{"compound": "wurtzite AlN", "space_group": "P63mc", "system": "Co on Al's site, neutral, 4 unpaired electrons, 1e20 defects/cm³", "method": "r2SCAN + T-matrix and Boltzmann transport", "remark": "this method missed its lab check; leaves out scattering by the defect's spin or reorientation", "avg. phonon-defect scattering rate (ΔM only, f = 2 THz) [ns⁻¹]": 0.18, "avg. phonon-defect scattering rate (ΔM only, f = 3 THz) [ns⁻¹]": 1.1, "avg. phonon-defect scattering rate (ΔM only, f = 4 THz) [ns⁻¹]": 4.8, "avg. phonon-defect scattering rate (ΔM only, f = 6 THz) [ns⁻¹]": 72, "avg. phonon-defect scattering rate (ΔM only, f = 8 THz) [ns⁻¹]": 55, "avg. phonon-defect scattering rate (ΔM only, f = 12 THz) [ns⁻¹]": 45}
{"compound": "4H-SiC", "system": "scandium incorporated on the silicon sublattice, polytype 4H, cubic (k) Si site, charge state -1, N_def = 1E20 cm^-3, carrier scattering of phonons omitted", "method": "HSE06 (partly with r2SCAN force constants) + T-matrix and Boltzmann transport", "remark": "the same calculation in r2SCAN missed its lab check on dopants that give free carriers; from a small supercell, whose images affect the defect strongly", "avg. phonon-defect scattering rate (ΔM only, f = 2 THz) [ns⁻¹]": 0.027, "avg. phonon-defect scattering rate (ΔM only, f = 3 THz) [ns⁻¹]": 0.15, "avg. phonon-defect scattering rate (ΔM only, f = 4 THz) [ns⁻¹]": 0.56, "avg. phonon-defect scattering rate (ΔM only, f = 6 THz) [ns⁻¹]": 4.9, "avg. phonon-defect scattering rate (ΔM only, f = 8 THz) [ns⁻¹]": 40, "avg. phonon-defect scattering rate (ΔM only, f = 12 THz) [ns⁻¹]": 28}
{"compound": "beta-Si3N4", "space_group": "P63/m", "system": "V on Si's site, charge -1, 2 unpaired electrons, no free-carrier scattering, 1e20 defects/cm³", "method": "PBEsol (partly with r2SCAN force constants) + T-matrix and Boltzmann transport", "remark": "the same calculation in r2SCAN missed its lab check on dopants that give free carriers; leaves out scattering by the defect's spin or reorientation; this method makes the pure crystal's conductivity far too high", "avg. phonon-defect scattering rate (ΔM only, f = 2 THz) [ns⁻¹]": 0.11, "avg. phonon-defect scattering rate (ΔM only, f = 3 THz) [ns⁻¹]": 0.76, "avg. phonon-defect scattering rate (ΔM only, f = 4 THz) [ns⁻¹]": 2.1, "avg. phonon-defect scattering rate (ΔM only, f = 6 THz) [ns⁻¹]": 20, "avg. phonon-defect scattering rate (ΔM only, f = 8 THz) [ns⁻¹]": 29, "avg. phonon-defect scattering rate (ΔM only, f = 12 THz) [ns⁻¹]": 27}
{"compound": "zinc-blende GaP", "space_group": "F-43m", "system": "boron incorporated on the gallium sublattice, 1 × 10²⁰ neutral defects per cubic centimeter", "method": "HSE06 (partly with r2SCAN force constants) + T-matrix and Boltzmann transport", "remark": "the same calculation in r2SCAN missed its lab check", "avg. phonon-defect scattering rate (ΔM only, f = 0.5 THz) [ns⁻¹]": 0.0062, "avg. phonon-defect scattering rate (ΔM only, f = 1 THz) [ns⁻¹]": 0.10, "avg. phonon-defect scattering rate (ΔM only, f = 1.5 THz) [ns⁻¹]": 0.54, "avg. phonon-defect scattering rate (ΔM only, f = 2 THz) [ns⁻¹]": 1.9, "avg. phonon-defect scattering rate (ΔM only, f = 3 THz) [ns⁻¹]": 15}